DFT results

bare W(110), Cu atom (in C5H7CuO2; bonded to 2 O, and to 2 W of the surface) of the adsorbed product of the step Cu(acac)2 → Cu(acac)* + acac*, coverage 0.88 per nm² by PBEsol ΔSCF on r2SCAN+rVV10 geometries (remark: not checked against measurements; the product may have lower forms; less sure for a transition metal in a compound) → core-level Cu 2p3/2 binding-energy shift (relative to Cu bonded to 2 O and 2 C in gaseous Cu(hfac)(vtms), after adding the adsorbate-free surface's work function) -2.27 eV
(101)-oriented α-cristobalite SiO2 with a single-silanol surface concentration of 4.9 × 10¹⁴ cm⁻², Cu atom (in CHCuO2; bonded to 2 O and C, and to 2 O of the surface) of the adsorbed product of the step O-Cu(hfac)* + HCOOH → O-Cu(O2CH)* + Hhfac (earlier: Cu(hfac)2 binds at O-H and loses hfac as Hhfac), θ = 0.61 nm⁻² by r2SCAN ΔSCF on r2SCAN+rVV10 geometries (remark: not checked against measurements; the product may have lower forms; less sure, as electrons probably drifted into a level that the hole pulls down; about the mean of a spin-split line; less sure for a transition metal in a compound) → core-level Cu 2p3/2 binding-energy shift (relative to Cu bonded to 2 O and 2 C in gaseous Cu(hfac)(vtms)) 0.39 eV, final-state (screening) part of the Cu 2p3/2 shift (relative to Cu bonded to 2 O and 2 C in gaseous Cu(hfac)(vtms)) -1.17 eV